Computed values

According to HISS, S replacing a dangling-bond N atom whose three back-bonds go to Ga, near the SiO2/Al0.25Ga0.75N interface on the polar faces of Al0.25Ga0.75N (1.1 Å into the Al0.25Ga0.75N from interface 2, the N face, (000-1), of Al0.25Ga0.75N against SiO2) (remark: one site in one model; the defect moves or rebonds away from this site; the same calculation in HSE06 missed its lab check) has an ε(+2/0) − E_VBM, Al0.25Ga0.75N of 1.55 eV. According to HSE06, a near-interface Ga vacancy, Si3N4 on the polar faces of Al0.25Ga0.75N (5.8 Å into the Al0.25Ga0.75N from interface 1, the metal face, (0001), of Al0.25Ga0.75N against Si3N4, at a site bonded to 4 N) (remark: one site in one model; the defect moves or rebonds away from this site; this method missed its lab check) has an ε(+4/+3) − E_VBM, Al0.25Ga0.75N of 0.01 eV, an E_c − E(+4/+3), Al0.25Ga0.75N of 3.71 eV, a defect level (+4/+3) above E_V of a-Si3N4 of -0.81 eV, an E_c − E(+4/+3), amorphous Si3N4 of 5.26 eV, an ε(+3/0) − E_VBM, Al0.25Ga0.75N of 1.04 eV and an E_c − E(+3/0), Al0.25Ga0.75N of 2.68 eV.